DFT results

Compound, Space group, Functional, Result, expt.
Ag2 Se2 Sr1, P-3m1, HSE06 hybrid DFT, calculated lowest direct bandgap 1.47 eV, -
Cd2 Cu1 Ga1 Te4, I-4, HSE06 hybrid DFT, calculated lowest direct bandgap 1.26 eV; crystal density 5.77 g/cm3; formation energy ΔEcp relative to the most competing phases 12 meV per atom, -
GaAl2Te3, C2/m, HSE06 hybrid DFT, calculated lowest direct bandgap 2.13 eV, -
Ba1 N8 Si6, Imm2, HSE06 hybrid DFT, calculated lowest direct bandgap 4.94 eV, -
C2 N4 Si1, Pn-3m, HSE06 hybrid DFT, calculated lowest direct bandgap 5.56 eV, -
Ca2 Mo1 O6 Ta1, P21/c, HSE06 hybrid DFT, calculated lowest direct bandgap 2.43 eV; calculated band gap including spin-orbit coupling 2.15 eV, -
Ca1 P2 Sr2, Cmc21, HSE06 hybrid DFT, calculated lowest direct bandgap 2.10 eV; calculated band gap including spin-orbit coupling 2.10 eV, -
Al1 As1 Te1 Zn1, R3m, HSE06+D3, calculated lowest direct bandgap 2.09 eV; calculated band gap including spin-orbit coupling 1.81 eV; crystal density 4.98 g/cm3; formation energy ΔEcp relative to the most competing phases 53 meV per atom, -
MgZn4Te5, P3m1, HSE06 hybrid DFT, calculated lowest direct bandgap 2.29 eV, -
Cr1 Cu1 F6, R-3, HSE06 hybrid DFT, calculated lowest direct bandgap 1.46 eV, -
calcio-olivine (Ca2SiO4), -, HSE06 hybrid DFT, calculated lowest direct bandgap 6.06 eV; crystal density 2.97 g/cm3; formation energy ΔEcp relative to the most competing phases -35 meV per atom, density 2.97 g/cm³ (γ (shannonite))
kyanite (Al2SiO5), -, HSE06 hybrid DFT, calculated lowest direct bandgap 7.82 eV, "band gap 9.4 eV (kyanite, 300 K, normal-incidence specular reflectance)"
Ag1 Cl4 Cs1 Cu2, I222, HSE06 hybrid DFT, calculated lowest direct bandgap 4.20 eV, -
Ca3 Ga2 P4, C2/c, HSE06 hybrid DFT, calculated lowest direct bandgap 1.76 eV, -
B36 C1 Ge9 Mg3, R3m, DFT (PBEsol), calculated lowest direct bandgap 0.93 eV, -
Ba2 O8 Ti3, P4bm, HSE06 hybrid DFT, calculated lowest direct bandgap 5.57 eV; calculated band gap including spin-orbit coupling 5.47 eV, -